SrCaBiI [R-3m] by r2SCAN+rVV10 shifted to the HSE06 gap => n(0) 2.44, electronic contribution to the dielectric constant 5.94, optical constant n at 589 nm 2.78, long-wavelength Δn 0.047, birefringence (λ = 589 nm) 0.117, absorption threshold for vertical transitions at α = 1 μm⁻¹ 2.56 eV
Zr$_6$Nb$_2$O$_{17}$ [C2, no. 5] by r2SCAN shifted to the HSE06 gap => n(0) 2.26, electronic contribution to the dielectric constant 5.12, optical constant n at 589 nm 2.32, long-wavelength Δn 0.072, birefringence (λ = 589 nm) 0.079, Abbe no. 32
Rb$_2$KHTe [P4/mmm, no. 123] by r2SCAN+rVV10 shifted to the HSE06 gap => n(0) 1.94, electronic contribution to the dielectric constant 3.75, optical constant n at 589 nm 2.04, long-wavelength Δn 0.023, birefringence (λ = 589 nm) 0.033, Abbe no. 12
Cs$_3$K$_2$TlF$_6$ [C2/m, no. 12] by r2SCAN shifted to the HSE06 gap => n(0) 1.58, electronic contribution to the dielectric constant 2.50, optical constant n at 589 nm 1.60, long-wavelength Δn 0.006, birefringence (λ = 589 nm) 0.007, Abbe no. 44
C$_9$H$_{15}$NO$_7$ [Cc, no. 9] by r2SCAN+rVV10 shifted to the HSE06 gap => n(0) 1.60, electronic contribution to the dielectric constant 2.55, optical constant n at 589 nm 1.61, long-wavelength Δn 0.099, birefringence (λ = 589 nm) 0.104, Abbe no. 65
KLiPaS$_3$ [P2$_1$/m, no. 11] by r2SCAN+rVV10 shifted to the HSE06 gap => n(0) 2.09, electronic contribution to the dielectric constant 4.38, optical constant n at 589 nm 2.30, long-wavelength Δn 0.182, birefringence (λ = 589 nm) 0.383, absorption threshold for vertical transitions at α = 1 μm⁻¹ 2.15 eV
La$_2$(HPO$_3$)$_3$·2H$_2$O [P$\bar{1}$, no. 2] by r2SCAN shifted to the HSE06 gap => n(0) 1.63, electronic contribution to the dielectric constant 2.65, optical constant n at 589 nm 1.64, long-wavelength Δn 0.026, birefringence (λ = 589 nm) 0.026, Abbe no. 72
Mn$_3$Sb$_2$O$_4$I$_4$ [Cmce, no. 64] by r2SCAN+U+rVV10 shifted to the HSE06 gap => n(0) 2.14, electronic contribution to the dielectric constant 4.57, optical constant n at 589 nm 2.24, long-wavelength Δn 0.121, birefringence (λ = 589 nm) 0.173, Abbe no. 14
Ni$_2$MnSnO$_6$ [R3, no. 146] by r2SCAN+U shifted to the HSE06 gap => n(0) 2.35, electronic contribution to the dielectric constant 5.54, optical constant n at 589 nm 2.54, long-wavelength Δn 0.001, birefringence (λ = 589 nm) 0.011, absorption threshold for vertical transitions at α = 1 μm⁻¹ 2.60 eV
In$_2$PoS$_4$ [I4/m, no. 87] by r2SCAN+rVV10 shifted to the HSE06 gap => n(0) 2.67, electronic contribution to the dielectric constant 7.12, optical constant n at 589 nm 2.92, long-wavelength Δn 0.347, birefringence (λ = 589 nm) 0.488, absorption threshold for vertical transitions at α = 1 μm⁻¹ 2.67 eV
Ca$_4$ReN$_5$ [I4, no. 79] by r2SCAN shifted to the HSE06 gap => n(0) 2.68, electronic contribution to the dielectric constant 7.18, optical constant n at 589 nm 3.04, long-wavelength Δn 0.399, birefringence (λ = 589 nm) 0.693, absorption threshold for vertical transitions at α = 1 μm⁻¹ 2.58 eV
Ba$_3$(BH$_4$)$_3$(BO$_3$) [Cmc2$_1$, no. 36] by r2SCAN shifted to the HSE06 gap => n(0) 1.62, electronic contribution to the dielectric constant 2.62, optical constant n at 589 nm 1.64, long-wavelength Δn 0.016, birefringence (λ = 589 nm) 0.017, Abbe no. 51
CaHf$_7$O$_{15}$ [P$\bar{1}$, no. 2] by r2SCAN shifted to the HSE06 gap => n(0) 2.05, electronic contribution to the dielectric constant 4.19, optical constant n at 589 nm 2.08, long-wavelength Δn 0.046, birefringence (λ = 589 nm) 0.050, Abbe no. 48
K$_2$NF$_7$ [P$\bar{1}$, no. 2] by r2SCAN shifted to the HSE06 gap => n(0) 1.40, electronic contribution to the dielectric constant 1.96, optical constant n at 589 nm 1.42, long-wavelength Δn 0.188, birefringence (λ = 589 nm) 0.223, Abbe no. 30
Ca$_3$Al$_2$N$_4$ [C2/m, no. 12] by r2SCAN shifted to the HSE06 gap => n(0) 2.18, electronic contribution to the dielectric constant 4.76, optical constant n at 589 nm 2.29, long-wavelength Δn 0.110, birefringence (λ = 589 nm) 0.153, absorption threshold for vertical transitions at α = 1 μm⁻¹ 2.76 eV
double perovskite NaHoNiWO$_6$ by r2SCAN+U shifted to the HSE06 gap => n(0) 2.11, electronic contribution to the dielectric constant 4.45, optical constant n at 589 nm 2.17, long-wavelength Δn 0.051, birefringence (λ = 589 nm) 0.061, Abbe no. 25
C$_{11}$H$_{15}$N$_5$OS$_2$ [P$\bar{1}$, no. 2] by r2SCAN+rVV10 shifted to the HSE06 gap => n(0) 1.73, electronic contribution to the dielectric constant 3.00, optical constant n at 589 nm 1.76, long-wavelength Δn 0.169, birefringence (λ = 589 nm) 0.185, Abbe no. 30
CsKSe [Pnma, no. 62] by r2SCAN+rVV10 shifted to the HSE06 gap => n(0) 1.94, electronic contribution to the dielectric constant 3.77, optical constant n at 589 nm 2.04, long-wavelength Δn 0.013, birefringence (λ = 589 nm) 0.020, Abbe no. 13
Y$_2$O$_3$ [P2$_1$/m, no. 11] by r2SCAN shifted to the HSE06 gap => n(0) 1.93, electronic contribution to the dielectric constant 3.74, optical constant n at 589 nm 1.96, long-wavelength Δn 0.038, birefringence (λ = 589 nm) 0.041, Abbe no. 45 [expt.: Y2O3 (Ia-3): refractive index 1.9 (at 1000 nm), electronic permittivity 3.64]
CsKSnF$_4$ [I4mm, no. 107] by r2SCAN+rVV10 shifted to the HSE06 gap => n(0) 1.60, electronic contribution to the dielectric constant 2.57, optical constant n at 589 nm 1.63, long-wavelength Δn 0.055, birefringence (λ = 589 nm) 0.068, Abbe no. 26
BaInVF$_6$ [P3m1, no. 156] by r2SCAN+U shifted to the HSE06 gap => n(0) 1.72, electronic contribution to the dielectric constant 2.96, optical constant n at 589 nm 1.75, long-wavelength Δn 0.036, birefringence (λ = 589 nm) 0.039, Abbe no. 35
La2InGaSe5 [Cmc21] by r2SCAN+rVV10 shifted to the HSE06 gap => n(0) 2.92, electronic contribution to the dielectric constant 8.51, optical constant n at 589 nm 3.24, long-wavelength Δn 0.191, birefringence (λ = 589 nm) 0.195, absorption threshold for vertical transitions at α = 1 μm⁻¹ 1.20 eV
Ba$_4$LaTiNb$_3$O$_{15}$ [P3m1, no. 156] by r2SCAN shifted to the HSE06 gap => n(0) 2.19, electronic contribution to the dielectric constant 4.78, optical constant n at 589 nm 2.25, long-wavelength Δn 0.068, birefringence (λ = 589 nm) 0.074, Abbe no. 26
BaMn$_2$Si$_2$O$_7$ [C2/c, no. 15] by r2SCAN+U shifted to the HSE06 gap => n(0) 1.71, electronic contribution to the dielectric constant 2.93, optical constant n at 589 nm 1.73, long-wavelength Δn 0.024, birefringence (λ = 589 nm) 0.026, Abbe no. 52
SrCd5Cl12 [C2/m] by r2SCAN+rVV10 shifted to the HSE06 gap => n(0) 1.81, electronic contribution to the dielectric constant 3.29, optical constant n at 589 nm 1.84, long-wavelength Δn 0.039, birefringence (λ = 589 nm) 0.041, Abbe no. 38
C$_3$H$_8$MnN$_2$O$_6$ [Pna2$_1$, no. 33] by r2SCAN+U+rVV10 shifted to the HSE06 gap => n(0) 1.55, electronic contribution to the dielectric constant 2.40, optical constant n at 589 nm 1.56, long-wavelength Δn 0.024, birefringence (λ = 589 nm) 0.025, Abbe no. 54
tetragonal RaEuZr2O6 [P4/mmm, tetragonal] by r2SCAN shifted to the HSE06 gap => n(0) 2.05, electronic contribution to the dielectric constant 4.22, optical constant n at 589 nm 2.15, long-wavelength Δn 0.007, birefringence (λ = 589 nm) 0.021, absorption threshold for vertical transitions at α = 1 μm⁻¹ 2.37 eV
BiNiF5 [C2/c] by r2SCAN+U shifted to the HSE06 gap => n(0) 1.64, electronic contribution to the dielectric constant 2.70, optical constant n at 589 nm 1.67, long-wavelength Δn 0.035, birefringence (λ = 589 nm) 0.040, Abbe no. 39
YBS$_3$ [P2$_1$/c, no. 14] by r2SCAN shifted to the HSE06 gap => n(0) 2.47, electronic contribution to the dielectric constant 6.09, optical constant n at 589 nm 2.61, long-wavelength Δn 0.105, birefringence (λ = 589 nm) 0.128, Abbe no. 13
CaHf(AsO$_4$)$_2$ [I$\bar{4}$m2, no. 119] by r2SCAN shifted to the HSE06 gap => n(0) 1.84, electronic contribution to the dielectric constant 3.38, optical constant n at 589 nm 1.86, long-wavelength Δn 0.114, birefringence (λ = 589 nm) 0.119, Abbe no. 52
Ba$_2$Cu$_2$CoO$_2$S$_2$ [I4/mmm, no. 139] by r2SCAN shifted to the HSE06 gap => n(0) 2.41, electronic contribution to the dielectric constant 5.81, optical constant n at 589 nm 2.56, long-wavelength Δn 0.022, birefringence (λ = 589 nm) 0.017, absorption threshold for vertical transitions at α = 1 μm⁻¹ 2.44 eV
RbSnVCl$_6$ [P312, no. 149] by r2SCAN+U+rVV10 shifted to the HSE06 gap => n(0) 1.90, electronic contribution to the dielectric constant 3.61, optical constant n at 589 nm 1.34, long-wavelength Δn 0.200, birefringence (λ = 589 nm) 0.656, absorption threshold for vertical transitions at α = 1 μm⁻¹ 1.82 eV